{"formula": "Ba2PtIrN2", "sg": "Pmmm", "xc": "r²SCAN", "2p-projected electron count per N site in the occupied bands": 4.2, "occupied N 2p band center relative to the Fermi level [eV]": -4.43}
{"formula": "monoclinic Sc₂NiGe (scandium nickel germanide)", "sg": "P2₁/m, monoclinic", "xc": "r²SCAN", "4p-projected electron count per Ge site in the occupied bands": 3.5, "occupied Ge 4p band center relative to the Fermi level [eV]": -2.72}
{"formula": "monoclinic Mg₂Ag₄ZnGa₂ intermetallic", "sg": "C2/m, monoclinic", "xc": "r²SCAN", "4d-projected electron count per Ag site in the occupied bands": 9.8, "occupied Ag 4d band center relative to the Fermi level [eV]": -5.41, "3d-projected electron count per Zn site in the occupied bands": 10, "occupied Zn 3d band center relative to the Fermi level [eV]": -7.81, "4s-projected electron count per Ga site in the occupied bands": 1.5, "occupied Ga 4s band center relative to the Fermi level [eV]": -6.08}
{"formula": "monoclinic C₁₄H₁₉NO", "sg": "C2, monoclinic", "xc": "r2SCAN+rVV10", "2p-projected electron count per C site in the occupied bands": 2.9, "DOS-weighted average of E − E_VBM over occupied C 2p states [eV]": -4.40, "1s-projected electron count per H site in the occupied bands": 0.7, "DOS-weighted average of E − E_VBM over occupied H 1s states [eV]": -5.16, "2p-projected electron count per O site in the occupied bands": 4.7, "DOS-weighted average of E − E_VBM over occupied O 2p states [eV]": -2.50}
{"formula": "VMn6Ga3", "sg": "P21/m", "xc": "r²SCAN", "4p-projected electron count per Ga site in the occupied bands": 2.8, "occupied Ga 4p band center relative to the Fermi level [eV]": -3.62}
{"formula": "triclinic K₂Au₂SnS₄ (potassium gold tin sulfide)", "sg": "P1̄, triclinic", "xc": "r2SCAN+rVV10", "5p-projected electron count per Sn site in the occupied bands": 2.0, "3p-projected electron count per S site in the occupied bands": 4.8, "DOS-weighted average of E − E_VBM over occupied S 3p states [eV]": -2.38}
{"formula": "tetragonal AgMn₂InTe₄ (silver manganese indium telluride)", "sg": "I4̄2m, tetragonal", "xc": "r2SCAN+rVV10", "5p-projected electron count per In site in the occupied bands": 1.7, "5s-projected electron count per Te site in the occupied bands": 1.8, "DOS-weighted average of E − E_VBM over occupied Te 5s states [eV]": -10.76, "5p-projected electron count per Te site in the occupied bands": 4.7, "DOS-weighted average of E − E_VBM over occupied Te 5p states [eV]": -2.21}
{"formula": "tetragonal BaCu₄Zn₉ intermetallic", "sg": "I4/mcm, tetragonal", "xc": "r²SCAN", "5p-projected electron count per Ba site in the occupied bands": 6.0, "occupied Ba 5p band center relative to the Fermi level [eV]": -13.31, "3d-projected electron count per Cu site in the occupied bands": 9.8, "occupied Cu 3d band center relative to the Fermi level [eV]": -3.14, "3d-projected electron count per Zn site in the occupied bands": 10, "occupied Zn 3d band center relative to the Fermi level [eV]": -7.49}
{"formula": "monoclinic Ti₅TaC₆ (titanium tantalum carbide)", "sg": "C2/m, monoclinic", "xc": "r²SCAN", "3d-projected electron count per Ti site in the occupied bands": 2.7, "5d-projected electron count per Ta site in the occupied bands": 3.7, "2p-projected electron count per C site in the occupied bands": 3.4, "occupied C 2p band center relative to the Fermi level [eV]": -3.57}
{"formula": "tetragonal Mg₄IrPt₃ intermetallic", "sg": "P4/mmm, tetragonal", "xc": "r²SCAN", "5d-projected electron count per Ir site in the occupied bands": 8.6, "occupied Ir 5d band center relative to the Fermi level [eV]": -1.98, "5d-projected electron count per Pt site in the occupied bands": 9.4, "occupied Pt 5d band center relative to the Fermi level [eV]": -3.32}
{"formula": "hexagonal yttrium orthoscandate (YScO₃)", "sg": "P6₃/mmc, hexagonal", "xc": "r²SCAN", "4d-projected electron count per Y site in the occupied bands": 1.2, "DOS-weighted average of E − E_VBM over occupied Y 4d states [eV]": -2.27, "3d-projected electron count per Sc site in the occupied bands": 1.2, "DOS-weighted average of E − E_VBM over occupied Sc 3d states [eV]": -2.55, "2p-projected electron count per O site in the occupied bands": 5.0, "DOS-weighted average of E − E_VBM over occupied O 2p states [eV]": -1.84}
{"formula": "TlPdPu2S4", "sg": "Cmcm", "xc": "r²SCAN", "5f-projected electron count per Pu site in the occupied bands": 5.3, "occupied Pu 5f band center relative to the Fermi level [eV]": -1.02, "3p-projected electron count per S site in the occupied bands": 4.5, "occupied S 3p band center relative to the Fermi level [eV]": -3.32}
{"formula": "orthorhombic Sr₃Pd₄Bi₄ intermetallic", "sg": "Immm, orthorhombic", "xc": "r2SCAN+rVV10", "4d-projected electron count per Pd site in the occupied bands": 9.5, "occupied Pd 4d band center relative to the Fermi level [eV]": -2.86, "6s-projected electron count per Bi site in the occupied bands": 1.7, "occupied Bi 6s band center relative to the Fermi level [eV]": -11.24, "6p-projected electron count per Bi site in the occupied bands": 3.9, "occupied Bi 6p band center relative to the Fermi level [eV]": -2.75}
{"formula": "brownmillerite Co₂La₂O₅", "xc": "r2SCAN+U", "2p-projected electron count per O site in the occupied bands": 5.0, "DOS-weighted average of E − E_VBM over occupied O 2p states [eV]": -3.09}
{"formula": "hexagonal Ba₃PtIn₃Sn₂ intermetallic", "sg": "P6̄2m, hexagonal", "xc": "r²SCAN", "5p-projected electron count per Ba site in the occupied bands": 6.0, "occupied Ba 5p band center relative to the Fermi level [eV]": -13.50, "5d-projected electron count per Pt site in the occupied bands": 9.2, "occupied Pt 5d band center relative to the Fermi level [eV]": -2.68, "5s-projected electron count per In site in the occupied bands": 1.3, "occupied In 5s band center relative to the Fermi level [eV]": -5.24}
{"formula": "tetragonal Sr₅In₄Ga intermetallic", "sg": "P4/mmm, tetragonal", "xc": "r²SCAN", "5s-projected electron count per In site in the occupied bands": 1.6, "occupied In 5s band center relative to the Fermi level [eV]": -5.17, "5p-projected electron count per In site in the occupied bands": 2.6, "occupied In 5p band center relative to the Fermi level [eV]": -1.22, "4s-projected electron count per Ga site in the occupied bands": 1.7, "occupied Ga 4s band center relative to the Fermi level [eV]": -5.68}
{"formula": "rhombohedral K₄LaAc₃Te₈ (potassium lanthanum actinium telluride)", "sg": "R3̄m, rhombohedral", "xc": "r2SCAN+rVV10", "5f-projected electron count per Ac site in the occupied bands": 0.4, "DOS-weighted average of E − E_VBM over occupied Ac 5f states [eV]": -1.73, "5s-projected electron count per Te site in the occupied bands": 1.7, "DOS-weighted average of E − E_VBM over occupied Te 5s states [eV]": -9.47, "5p-projected electron count per Te site in the occupied bands": 4.8, "DOS-weighted average of E − E_VBM over occupied Te 5p states [eV]": -1.08}
{"formula": "monoclinic Cs₂Rb₃H₅ (cesium rubidium hydride)", "sg": "C2/m, monoclinic", "xc": "r2SCAN+rVV10", "5p-projected electron count per Cs site in the occupied bands": 6.0, "DOS-weighted average of E − E_VBM over occupied Cs 5p states [eV]": -8.21, "4p-projected electron count per Rb site in the occupied bands": 6.0, "DOS-weighted average of E − E_VBM over occupied Rb 4p states [eV]": -10.64, "1s-projected electron count per H site in the occupied bands": 1.6, "DOS-weighted average of E − E_VBM over occupied H 1s states [eV]": -0.49}
{"formula": "tetragonal CePtGa₃ intermetallic", "sg": "I4mm, tetragonal", "xc": "r²SCAN", "5d-projected electron count per Ce site in the occupied bands": 2.1, "occupied Ce 5d band center relative to the Fermi level [eV]": -2.46, "4f-projected electron count per Ce site in the occupied bands": 1.2, "occupied Ce 4f band center relative to the Fermi level [eV]": -0.35, "5d-projected electron count per Pt site in the occupied bands": 8.9, "occupied Pt 5d band center relative to the Fermi level [eV]": -3.70}
{"formula": "hexagonal yttrium trihydroxide", "xc": "r²SCAN", "4d-projected electron count per Y site in the occupied bands": 1.1, "DOS-weighted average of E − E_VBM over occupied Y 4d states [eV]": -2.82, "2p-projected electron count per O site in the occupied bands": 5.0, "DOS-weighted average of E − E_VBM over occupied O 2p states [eV]": -2.52, "1s-projected electron count per H site in the occupied bands": 0.3, "DOS-weighted average of E − E_VBM over occupied H 1s states [eV]": -5.32}
{"formula": "trigonal Y₂ScPd₃ intermetallic", "sg": "P3̄m1, trigonal", "xc": "r²SCAN", "4d-projected electron count per Y site in the occupied bands": 2.0, "occupied Y 4d band center relative to the Fermi level [eV]": -2.54, "3d-projected electron count per Sc site in the occupied bands": 1.7, "occupied Sc 3d band center relative to the Fermi level [eV]": -2.23, "4d-projected electron count per Pd site in the occupied bands": 9.3, "occupied Pd 4d band center relative to the Fermi level [eV]": -3.51}
{"formula": "rhombohedral Sn₄Bi intermetallic", "sg": "R3̄m, rhombohedral", "xc": "r2SCAN+rVV10", "5s-projected electron count per Sn site in the occupied bands": 1.7, "occupied Sn 5s band center relative to the Fermi level [eV]": -6.51, "5p-projected electron count per Sn site in the occupied bands": 2.2, "occupied Sn 5p band center relative to the Fermi level [eV]": -3.44, "6s-projected electron count per Bi site in the occupied bands": 1.9, "occupied Bi 6s band center relative to the Fermi level [eV]": -10.92}
{"formula": "HfTa2Ru", "sg": "Immm", "xc": "r²SCAN", "5d-projected electron count per Hf site in the occupied bands": 2.9, "occupied Hf 5d band center relative to the Fermi level [eV]": -2.53, "5d-projected electron count per Ta site in the occupied bands": 4.0, "occupied Ta 5d band center relative to the Fermi level [eV]": -2.14, "4d-projected electron count per Ru site in the occupied bands": 7.3, "occupied Ru 4d band center relative to the Fermi level [eV]": -2.91}
{"formula": "monoclinic Rb₃MoBr₆ (rubidium molybdenum bromide)", "sg": "P2₁/c, monoclinic", "xc": "r2SCAN+U+rVV10", "4p-projected electron count per Rb site in the occupied bands": 6.0, "DOS-weighted average of E − E_VBM over occupied Rb 4p states [eV]": -9.35, "4d-projected electron count per Mo site in the occupied bands": 4.6, "DOS-weighted average of E − E_VBM over occupied Mo 4d states [eV]": -2.25, "4p-projected electron count per Br site in the occupied bands": 5.6, "DOS-weighted average of E − E_VBM over occupied Br 4p states [eV]": -1.36}